DFT results

dissociation step *Al(CH₂CHCH₂)I₂ → *AlI₂ + *CH₂CHCH₂ on the (110) facet of IrAl terminated by both Al and Ir | RPBE//rev-vdW-DF2 | transition-state energy relative to the adsorbed reactant 0.65 eV | transition-state energy relative to the gas-phase reactant -1.29 eV
AlN(10-10), with one NH2 on each top Al and one H on each top N, band of the antisymmetric N-H stretch of weakly hydrogen-bonded NH2 bonded to Al (4 modes per cell) at the reacting site after the step N-H* + MoO2Cl2 → N-MoO2Cl* + HCl, 0.9 nm² cell | rev-vdW-DF2 (remark: the product may have lower forms) | average length of the stretching bonds 1.025 Å
β-Si3N4(0001) with 6.0 OH and 6.0 NH per nm², etch step (*N)2(*NH)SiF + HF(g) + HF(g) → (*N)2SiF2···*NH2 + HF(g) (HF adding across the Si-N back bond (to *NH), with a second HF as the proton's relay), 1.50 nm² cell | r2SCAN+rVV10 (remark: the surface is metastable, as it has a lower form) | new Si-F bond length in the product 1.70 Å | new N-H bond length in the product 1.03 Å
intermediate in the aqueous cleavage of the Ge-H bond of GeH(SiH3)(OH)-H (a cluster model of SiGe) by HF, 3 further explicit waters, etchant at 1 mol/L, associative path; at this point: adduct | ωB97M-V/SMD//B3LYP-D4 | Wiberg bond index of the Ge–H bond to the leaving group 0.94 | IAO charge on the central Ge atom 0.67 e | q_IAO(leaving H) -0.09 e | Wiberg bond index of the newly formed Ge–F bond 0.46
gaseous InMe3(NCMe), name: (acetonitrile)trimethylindium | ωB97X-D3(BJ) | In(center)–C(ligand) distance 2.163 Å | interatomic distance d(In-N) 2.473 Å | angle C-In-C 119 deg | bond angle ∠(C–In–N) 95 deg
an isolated pair of neutral B and Ga atoms, lowest electronic state found, classical scattering by the repulsive part of the potential, Ga striking B at rest, by laboratory energy | scalar-relativistic r2SCAN (remark: not checked against measurements) | nuclear stopping cross-section εn at an incident energy of 745 eV 348 eV Å² | nuclear stopping cross-section εn at an incident energy of 2235 eV 560 eV Å² | nuclear stopping cross-section εn at an incident energy of 7450 eV 841 eV Å² | nuclear stopping cross-section εn at an incident energy of 22350 eV 1000 eV Å²
the Si-terminated fluorite CoSi2(111) / 8.2 O atoms per nm² / Si-terminated fluorite CoSi2(111) junction, listed from the bottom up, close-packed rows parallel, the two leads aligned | r2SCAN + Landauer transport (remark: this method missed its lab check on sharp joins of pure metals; an idealized interface; a lower structure may exist) | resistance-area product 4.71 fΩ m² | mean probability of electron backscattering at the interface 79.6 % | area-normalized Landauer conductance 0.1689 ×10¹⁵ S/m²
otherwise H-terminated Si(001)-(2×1), reaction SiH2Cl* + H* → SiH2* + HCl(g) (elimination from an adsorbed fragment; the group's Cl leaves with the other site's H) at the two atoms of one dimer (Ge-SiH2Cl and Ge-H), periodic surface cell, 2.36 nm² | r2SCAN+rVV10 (remark: not checked against measurements; a lower path may exist; the path's product lies well above the lowest) | energy barrier of the reverse surface reaction, from adsorbed products 0.26 eV
amorphous Al₂O₃ with 7.2 OH per 100 Å² of surface, reaction C5HF6O2* + H* → Hhfac at a full inhibitor layer of hexafluoroacetylacetone (enol) (bound by Hhfac + OH* → C5HO2F6* + H2O; 2.7 per nm²), simulation cell cross-section 1.11 nm² | rev-vdW-DF2//r2SCAN+rVV10 (remark: r2SCAN+rVV10 missed its lab check on layers' densities and losses; one patch of a glass that a learned potential made; the slab has a lower form) | energy barrier to reaction 1.04 eV | reaction energy with products adsorbed 0.94 eV | E_rxn, separated final state 1.56 eV | energy required to desorb the gaseous product 0.62 eV
gas-phase protolysis MoO2Cl2 + CH3CH(CH3)OH → MoO2(CH3CH(CH3)O)Cl + HCl | CCSD(T)//ωB97X-D3(BJ) (remark: the same calculation in ωB97M-V missed its lab check on transition metals' reaction enthalpies) | ΔH_rxn at 298 K -5.0 kJ/mol
gaseous MoO2(acac), name: (acetylacetonato)dioxomolybdenum | ωB97X-D3(BJ) | zero-point vibrational energy 3.266 eV
amorphous InGaZnO₄ with an amorphous Al₂O₃ overlayer, Ga atom (bonded to 4 O at 1.81 to 1.90 Å; 4.0 Å into the amorphous InGaZnO4 from the interface) in a stack | PBEsol ΔSCF on HSE06 geometries (remark: atoms' shifts narrowly missed their lab check; one small model of the interface) | ΔBE(Ga 2p) vs. the amorphous InGaZnO₄ interior mean 0.18 eV | initial-state shift ΔEB of the Ga 2p level relative to its mean in the interior of the amorphous InGaZnO₄ 0.18 eV | final-state contribution to the Ga 2p core-level shift relative to the mean line inside the amorphous InGaZnO₄ 0.00 eV
zinc-blende GaP (F-43m), F on P's site, neutral, F relaxed off the site, like an interstitial beside a vacancy | PBEsol | F–Ga distance for the 2 nearest Ga atoms among the neighbors of F and of its initial site 2.03 Å | interatomic distance between F and the 3rd through 4th nearest of the gallium atoms neighboring it or its unrelaxed position 2.87 Å
gas-phase dissociation MoCl2(OEt)⁻ → MoCl2 + OEt⁻ | ωB97M-V//ωB97X-D3(BJ) (remark: not checked against measurements) | dissociation energy at 0 K 3.98 eV
amorphous SiO₂ with 4.1×10¹⁴ OH/cm², reaction O-H* + (O)2Al(OiPr)* → (O)3Al* + iPrOH (later ligand exchange; following O-H* + AlMe2(OiPr) → O-AlMe(OiPr)* + CH4 and then O-H* + O-AlMe(OiPr)* → (O)2Al(OiPr)* + CH4; the grafted Al is bonded to two O, one OH and one Si of the surface), periodic surface cell, 1.45 nm² | HSE06-D3(BJ)//r2SCAN+rVV10 (remark: not checked against measurements; one patch of a glass that a learned potential made) | overall reaction energy, products separated 2.41 eV | energy change of reaction to the separated products at the most favorable site identified 2.36 eV | ΔEr to the adsorbed product state, prior to desorption 0.17 eV | energy of desorption of the gaseous product 2.24 eV
surface-hydroxylated m-HfO₂(1̄11) (2.3 OH_t and 2.3 OH_br per nm²), S atom (bonded to H and C, and to Hf of the surface; donating an H bond to O) of intact adsorbed PhSH, adsorbed at a surface density of 0.76 × 10¹⁴ per cm² | PBEsol ΔSCF on r2SCAN+rVV10 geometries (remark: its lab check passed, but had no case like this) | S 2p3/2 core-electron binding energy (CEBE) from the adsorbate-free substrate's vacuum level on a scale anchored to one measured line 168.30 eV